Relaxed structures from a DFT study of an O vacancy near the interface of Al2SiO5 on GaN(0001)

They can include metastable forms and reference structures, such as a clean host or a free molecule. Learned potentials proposed many of the starting structures, and made any amorphous part.

A periodic cell (Al60Ga150H8N150O151Si30), relaxed in HSE06:
549
Lattice="11.037 11.47 0 -11.92 11.47 0 0.5053 -0.5656 23.5528" pbc="T T T"
N -4.25 8.609 0.028
N 7.244 8.602 0.037
N -10.443 10.128 0.005
N 1.002 10.144 0.04
N 3.147 12.4 0.024
N 0.027 13.139 0.037
N -1.618 19.325 0.03
N 0.478 1.663 0.063
N 2.697 3.968 0.094
N -3.407 5.552 0.086
N -1.192 7.841 0.076
N -2.097 10.872 0.077
N 9.393 10.871 0.072
N -8.326 12.403 0.052
N 2.25 15.451 0.064
N -3.845 17.028 0.076
Ga 3.646 7.533 0.534
Ga -3.448 12.207 0.497
Ga 8.016 12.188 0.503
Ga -6.528 12.969 0.518
Ga 4.942 12.965 0.496
Ga -4.342 15.207 0.543
Ga 1.42 5.303 0.631
Ga -1.607 6.004 0.622
Ga -4.782 6.829 0.628
Ga -5.624 9.838 0.572
Ga 5.855 9.832 0.558
Ga -8.655 10.581 0.636
Ga 2.825 10.56 0.585
Ga -1.229 14.496 0.602
Ga 7.124 15.204 0.557
Ga -7.407 15.987 0.586
Ga 4.058 15.988 0.578
Ga 0.958 16.767 0.601
Ga -2.035 17.47 0.579
Ga -5.219 18.296 0.625
Ga 3.172 18.994 0.554
Ga -0.792 3 0.655
Ga 0.592 8.338 0.652
Ga -2.546 9.082 0.712
Ga -11.799 11.377 0.707
Ga -0.328 11.39 0.705
Ga -9.673 13.673 0.703
Ga 1.8 13.675 0.665
Ga 0.157 19.79 0.651
Ga -2.977 20.548 0.71
N -3.882 3.742 2.521
N -7.866 7.568 2.54
N 3.621 7.563 2.529
N -5.636 9.884 2.529
N 5.851 9.882 2.523
N 2.763 10.621 2.547
N -3.45 12.164 2.476
N 8.031 12.155 2.482
N -6.522 12.918 2.492
N 4.957 12.917 2.476
N -4.321 15.215 2.512
N 4.065 15.973 2.548
N -2.089 17.516 2.546
N -0.787 2.977 2.596
N 1.428 5.298 2.58
N -1.654 6.039 2.575
N -4.758 6.814 2.582
N 0.565 8.337 2.584
N -2.535 9.103 2.629
N -8.722 10.624 2.574
N -11.816 11.375 2.623
N -0.344 11.386 2.623
N -9.626 13.666 2.623
N 1.852 13.67 2.594
N -1.229 14.461 2.562
N -7.408 15.971 2.555
N 0.982 16.769 2.564
N -5.195 18.284 2.581
N 0.122 19.812 2.581
N -2.968 20.57 2.626
Ga -2.57 2.467 3.173
Ga 2.753 4.003 3.198
Ga -0.334 4.767 3.212
Ga -3.436 5.527 3.182
Ga -6.535 6.291 3.172
Ga 4.949 6.292 3.173
Ga 1.888 7.067 3.226
Ga -1.203 7.821 3.221
Ga -4.323 8.597 3.203
Ga 7.16 8.597 3.201
Ga -7.398 9.341 3.19
Ga 4.083 9.343 3.171
Ga -10.477 10.115 3.248
Ga 1.008 10.123 3.223
Ga -2.125 10.903 3.212
Ga 9.354 10.896 3.22
Ga -5.201 11.661 3.174
Ga 6.272 11.658 3.169
Ga -8.273 12.405 3.215
Ga 3.201 12.402 3.185
Ga 0.087 13.183 3.229
Ga -3.002 13.946 3.161
Ga -6.082 14.705 3.167
Ga 5.387 14.701 3.16
Ga 2.303 15.473 3.184
Ga -0.777 16.242 3.2
Ga -3.868 17.001 3.171
Ga 1.437 18.53 3.23
Ga -1.645 19.286 3.224
Ga 0.53 1.699 3.253
N -2.556 2.465 5.127
N -3.436 5.527 5.137
N -6.537 6.296 5.13
N 4.949 6.293 5.132
N -7.408 9.357 5.149
N 4.075 9.354 5.136
N -5.2 11.657 5.133
N 6.278 11.656 5.13
N 3.189 12.408 5.144
N -2.994 13.94 5.119
N -6.086 14.704 5.125
N 5.388 14.704 5.118
N 2.299 15.466 5.145
N -0.777 16.236 5.149
N -3.868 17 5.132
N 0.541 1.695 5.196
N 2.745 3.991 5.154
N -0.333 4.759 5.154
N 1.872 7.065 5.169
N -1.21 7.834 5.166
N -4.326 8.6 5.151
N 7.161 8.6 5.152
N -10.489 10.125 5.19
N 0.992 10.129 5.169
N -2.114 10.899 5.156
N 9.368 10.894 5.167
N -8.288 12.406 5.168
N 0.097 13.176 5.177
N 1.425 18.538 5.176
N -1.65 19.303 5.172
Ga 0.095 -0.087 5.837
Ga 2.311 2.216 5.82
Ga -0.792 2.977 5.783
Ga -3.885 3.737 5.759
Ga 4.51 4.513 5.775
Ga 1.434 5.275 5.787
Ga -1.661 6.038 5.76
Ga -4.774 6.806 5.761
Ga 6.712 6.806 5.761
Ga -7.839 7.573 5.799
Ga 3.644 7.573 5.792
Ga 0.56 8.348 5.808
Ga -2.556 9.108 5.775
Ga 8.927 9.103 5.795
Ga -5.65 9.872 5.792
Ga 5.831 9.87 5.787
Ga -8.723 10.624 5.831
Ga 2.759 10.626 5.808
Ga -0.344 11.39 5.809
Ga -3.436 12.169 5.786
Ga 8.04 12.162 5.791
Ga -6.525 12.931 5.786
Ga 4.947 12.929 5.775
Ga 1.869 13.685 5.802
Ga -1.232 14.454 5.778
Ga -4.319 15.212 5.76
Ga 4.065 15.983 5.766
Ga 0.989 16.746 5.792
Ga -2.101 17.511 5.774
Ga 0.113 19.815 5.83
N -0.785 2.976 7.73
N -3.885 3.731 7.71
N 4.497 4.513 7.729
N 1.435 5.276 7.729
N -1.651 6.038 7.698
N -4.782 6.807 7.71
N 6.705 6.806 7.713
N -7.84 7.575 7.746
N 3.639 7.568 7.737
N -2.556 9.107 7.722
N 8.929 9.1 7.75
N -5.659 9.876 7.745
N 5.826 9.873 7.741
N -3.429 12.169 7.735
N 8.05 12.162 7.74
N -6.539 12.936 7.734
N 4.935 12.937 7.724
N -1.226 14.456 7.729
N -4.322 15.207 7.713
N 4.056 15.987 7.718
N 0.993 16.754 7.741
N -2.09 17.515 7.718
N 0.088 -0.09 7.801
N 2.303 2.212 7.79
N 0.571 8.365 7.756
N -8.734 10.622 7.795
N 2.751 10.624 7.771
N -0.352 11.387 7.769
N 1.862 13.681 7.772
N 0.123 19.836 7.783
Ga -0.326 4.76 8.34
Ga -3.435 5.535 8.281
Ga -1.209 7.834 8.313
Ga -5.204 11.669 8.349
Ga 6.269 11.672 8.345
Ga -3.873 17.007 8.3
Ga 0.521 1.704 8.401
Ga -2.545 2.478 8.37
Ga 2.743 4.016 8.408
Ga -6.543 6.286 8.393
Ga 4.943 6.286 8.388
Ga 1.88 7.055 8.38
Ga -4.324 8.589 8.351
Ga 7.153 8.586 8.365
Ga -7.412 9.337 8.441
Ga 4.067 9.333 8.42
Ga 0.99 10.149 8.445
Ga -2.126 10.879 8.398
Ga 9.345 10.876 8.425
Ga -8.282 12.401 8.42
Ga 3.194 12.399 8.412
Ga 0.08 13.175 8.384
Ga -2.985 13.953 8.372
Ga -6.098 14.725 8.364
Ga 5.373 14.723 8.359
Ga 2.308 15.48 8.391
Ga -0.768 16.235 8.357
Ga 1.442 18.537 8.396
Ga -1.648 19.3 8.367
Ga -10.491 10.143 8.485
N -3.416 5.548 10.2
N -1.183 7.825 10.232
N -3.857 17.014 10.223
N -2.532 2.498 10.332
N -0.317 4.753 10.281
N 4.937 6.263 10.341
N 1.872 7.045 10.312
N -4.33 8.577 10.294
N 7.144 8.574 10.311
N -5.207 11.695 10.277
N 6.26 11.705 10.269
N 0.058 13.173 10.346
N -2.972 13.968 10.336
N -6.108 14.742 10.314
N 5.362 14.743 10.308
N -0.752 16.231 10.308
N 1.447 18.54 10.331
N -1.615 19.287 10.306
N 0.504 1.702 10.365
N 2.72 4.02 10.385
N -7.41 9.313 10.401
N 4.067 9.299 10.374
N 0.976 10.185 10.447
N -2.161 10.873 10.368
N 9.304 10.874 10.402
N -8.279 12.396 10.391
N 3.19 12.391 10.386
N 2.295 15.481 10.359
N 4.484 17.735 10.351
N -10.502 10.179 10.503
Ga -3.887 3.8 10.834
Ga -1.647 6.056 10.777
Ga -2.103 17.509 10.838
Ga 2.285 2.213 10.903
Ga -4.765 6.782 10.852
Ga 6.713 6.777 10.882
Ga 0.557 8.338 10.889
Ga -5.627 9.885 10.915
Ga 5.837 9.89 10.905
Ga -3.468 12.185 10.942
Ga -6.51 12.944 10.937
Ga 4.953 12.946 10.945
Ga 1.835 13.681 10.895
Ga -4.324 15.266 10.867
Ga -0.779 3.02 10.985
Ga 4.49 4.518 11.037
Ga 1.388 5.306 11.011
Ga -2.551 9.031 10.963
Ga 8.913 9.033 11.003
Ga -0.43 11.415 11.03
Ga 7.987 12.198 10.962
Ga -1.217 14.481 10.986
Ga 0.993 16.781 10.959
Ga 0.133 19.802 10.971
Ga -7.844 7.529 11.117
Ga 3.617 7.516 11.075
Ga -8.665 10.607 11.139
Ga 2.803 10.588 11.11
Ga 11.038 11.42 11.053
Ga 4.049 15.985 11.054
H -2.335 8.749 12.452
H -2.837 20.194 12.496
O -1.693 5.758 12.598
O -4.651 6.392 12.631
O -5.454 10.289 12.642
O 6.012 10.372 12.612
O -3.917 3.843 12.688
O 0.873 8.241 12.683
O -4.33 15.264 12.722
O -2.166 17.114 12.667
O -5.093 17.845 12.663
O 2.255 2.061 12.77
O 3.541 7.002 12.832
O -3.56 12.487 12.822
O 7.884 12.577 12.834
O -6.436 13.266 12.805
O 5.001 13.323 12.805
O 1.761 13.579 12.753
O 0.509 19.699 12.792
O -0.402 0.389 12.905
O -0.364 3.17 12.878
O 4.183 4.146 12.911
O 1.071 5.447 12.925
O 3.259 10.392 12.88
O -8.197 10.527 12.926
O -0.834 11.831 12.89
O -0.813 14.639 12.89
O 3.675 15.654 12.93
O 0.752 16.96 12.857
O 3.118 18.572 12.897
Al -3.257 5.434 13.412
Al -4.769 13.686 13.419
Al 6.654 13.756 13.426
Al -0.786 16.336 13.449
Al 0.611 1.793 13.527
Al -3.74 16.883 13.521
Al -0.526 4.833 13.585
Al 0.157 13.242 13.56
Al -8.023 13.701 13.593
Al 3.394 13.725 13.61
Al 2.19 6.548 13.78
Al 1.723 18.145 13.819
Al -2.41 11.553 13.851
Al 9.049 11.683 13.879
O -3.31 9.963 14.03
O 8.145 10.11 14.02
Si 0.565 8.818 14.136
Si -4.996 9.982 14.117
Si 6.453 10.101 14.101
Al -5.136 6.973 14.245
Si 0.139 20.32 14.237
Al 6.364 7.069 14.25
Si 4.335 4.748 14.44
O 1.283 10.221 14.439
Si -8.607 10.836 14.437
Si 2.825 10.8 14.366
O -10.142 10.249 14.509
Si 3.807 16.226 14.476
O -2.269 4.428 14.573
O -3.358 6.925 14.575
O -5.541 8.565 14.627
O -0.944 8.717 14.576
O 5.932 8.667 14.6
O 2.998 12.359 14.598
O -3.794 18.549 14.565
O -1.39 20.316 14.582
O -8.404 12.406 14.733
O 5.588 5.62 14.835
O 5.13 17.012 14.834
Al -2.621 8.504 14.897
Al 8.844 8.651 14.871
O 1.347 7.596 14.995
O -3.221 16.001 14.962
O 2.984 5.445 15.092
O -4.693 13.767 15.094
O 6.687 13.998 15.097
O -7.711 14.702 15.115
O 3.599 14.724 15.142
O -0.812 16.92 15.134
O 0.798 19.069 15.134
O 0.81 1.696 15.196
O -5.383 11.069 15.217
O 6.036 11.214 15.166
O 0.299 13.161 15.23
O 2.535 17.046 15.159
O -0.282 5.437 15.442
O 9.258 12.27 15.447
O -2.225 12.024 15.46
O 3.525 10.314 15.831
O -7.929 10.297 15.904
Si -1.742 4.793 16.037
Si -2.156 16.425 16.024
Al 0.411 6.848 16.335
O 8.608 9.269 16.431
Al -0.366 18.342 16.419
O -2.969 9.031 16.475
Al 1.12 0.905 16.636
Al 5.119 11.156 16.629
Si -5.103 13.809 16.592
Si 6.21 13.948 16.589
Al -6.296 10.999 16.668
Al 0.524 12.405 16.723
Al -8.096 13.77 16.661
O -1.411 3.371 16.817
O -6.487 12.902 16.834
O 4.836 13.049 16.834
Al 3.086 13.98 16.806
O -2.318 5.943 16.945
O 0.768 10.616 16.933
O -2.258 17.848 16.861
O 1.686 3.587 16.998
Al 2.812 4.983 16.981
O -10.64 10.641 16.996
Al 9.028 12.885 16.987
O 1.46 14.954 17.012
O -1.602 15.297 17.031
Al -2.461 12.25 17.089
Al 2.346 16.668 17.067
O -0.285 8.101 17.295
O -9.162 12.516 17.331
O 2.221 12.492 17.339
O -5.227 15.244 17.262
O 6.202 15.39 17.268
O 1.609 6.234 17.425
Al 2.617 10.688 17.375
O 0.645 17.249 17.381
Al -8.814 10.707 17.473
O 7.31 13.098 17.523
O -0.621 19.68 17.497
O -4.049 12.945 17.574
Al 0.17 3.304 17.707
O 4.054 3.805 17.687
O 3.985 6.559 17.687
O -5.058 6.763 17.748
O 3.623 15.477 17.746
Al 0.002 15.597 17.69
O 6.773 6.787 17.771
Si 8.135 9.755 17.838
O -5.035 9.934 17.83
O 6.521 10.156 17.773
O -0.169 1.442 17.893
Si -3.445 9.433 17.906
Si 0.412 9.37 17.934
O -0.857 12.552 17.91
O 3.125 18.127 17.966
O 2.051 9.033 18.149
Si -0.004 20.969 18.108
O 4.191 10.818 18.198
O 8.905 11.251 18.218
Al -3.427 18.29 18.227
Al -3.334 6.521 18.256
O -7.254 10.841 18.265
O -2.65 10.869 18.343
Si 5.377 6.869 18.535
Al 2.556 7.348 18.473
O -9.433 9.227 18.506
Si -6.395 6.838 18.593
Al -6.333 15.503 18.577
Al 5.141 15.564 18.628
O 8.455 8.516 18.842
O -3.216 8.195 18.91
O -0.265 4.185 19.133
O -0.266 10.003 19.221
Al 5.413 10.048 19.193
O -2.97 16.839 19.218
O 4.942 8.276 19.261
Al -6.064 10.115 19.291
Al -1.201 11.429 19.302
Al 10.261 11.709 19.252
O -0.742 21.748 19.272
O -2.834 5.215 19.388
O -6.808 8.28 19.379
Al -4.377 13.188 19.41
Al 7.094 13.191 19.389
O -0.491 15.579 19.401
O -2.302 2.497 19.453
O 5.419 5.539 19.544
O -2.797 14.053 19.528
Al 2.337 19.379 19.494
O 4.864 17.034 19.633
Si -1.785 4.071 19.691
O -5.737 14.246 19.659
O 5.766 14.291 19.662
Si -2.135 15.564 19.66
O 2.099 6.957 20.05
O -4.873 11.526 19.962
O 6.648 11.56 19.989
O -0.794 0.915 20.936
O -1.26 12.318 20.904
O -6.12 10.009 21.123
O 5.36 9.995 21.058
O -8.559 9.047 21.156
O 1.897 16.222 21.205
O 1.411 2.577 21.313
O -1.359 3.793 21.302
O 2.328 4.722 21.319
O -2.079 7.298 21.327
O -5.143 7.505 21.34
O 6.372 7.47 21.331
O -3.443 9.861 21.329
O -10.124 11.128 21.314
O 1.28 11.08 21.282
O 0.994 14.031 21.294
O -1.851 15.318 21.321
O -2.504 18.802 21.284
O 2.936 9.039 21.371
O 8.041 9.852 21.361
O -4.287 13.362 21.367
O 7.226 13.464 21.359
O -7.322 14.053 21.436
O 4.168 14.101 21.422
Al 0.01 15.696 21.399
O -0.092 17.551 21.386
Si 1.909 17.86 21.443
O -0.161 20.127 21.404
Al 5.685 5.849 21.508
Al -5.83 5.869 21.547
O 0.298 6.022 21.48
Si 2.429 6.35 21.497
O 4.068 6.661 21.504
Al 4.614 8.42 21.533
O 0.248 8.629 21.483
Si -4.713 10.823 21.499
Si 6.75 10.789 21.475
Al -2.497 13.623 21.504
Si -5.692 14.369 21.527
Si 5.798 14.409 21.525
O -5.222 15.908 21.506
O 6.242 15.955 21.531
O 3.598 18.18 21.532
Al -2.047 2.132 21.569
Al 0.455 4.234 21.596
Al -6.812 8.429 21.632
Al -3.544 8.135 21.667
Al 7.937 8.135 21.689
Al 0.384 12.461 21.729
Al 0.834 1.001 21.762
Al 3.047 3.205 21.803
Si -9.945 9.62 21.804
Si 1.525 9.587 21.818
Al 2.603 14.705 21.767
Si -1.022 18.806 21.834
Si -0.595 7.306 21.875
H -2.942 4.998 22.621
H -1.585 10.238 22.613
H 9.883 10.237 22.607
H 3.608 11.839 22.559
H -7.872 11.85 22.587
H -3.378 16.46 22.61
N -4.74 11.123 23.268
N 6.733 11.125 23.25
N 2.323 6.525 23.369
N -2.458 13.407 23.415
N -5.604 14.155 23.429
N 5.869 14.163 23.428
N -0.225 15.656 23.443
N 1.871 17.986 23.37
N -2.015 1.928 23.455
N 0.212 4.168 23.528
N -6.011 5.729 23.544
N 5.484 5.711 23.531
N -6.87 8.749 23.518
N 4.638 8.736 23.493
